Simulation summary

cubic BN, Co replacing B (Co_B)
functional: DD-RSH-CAM
distance from the Co atom to its nearest neighbour, N (charge +2): 1.77 Å
displacement of the Co atom from the lattice site (charge +2): 0.01 Å
distance from the Co atom to its nearest neighbour, N (charge +1): 1.76 Å
displacement of the Co atom from the lattice site (charge +1): 0.04 Å
distance from the Co atom to its nearest neighbour, N (charge 0): 1.78 Å
displacement of the Co atom from the lattice site (charge 0): 0.01 Å

Al7InN8 in Cm, #8, Co replacing In (Co_In), atomically ordered alloy
functional: r2SCAN meta-GGA
remark: this charge state isn't settled
distance from the Co atom to its nearest neighbour, N (charge +1): 1.90 Å
displacement of the Co atom from the lattice site (charge +1): 0.02 Å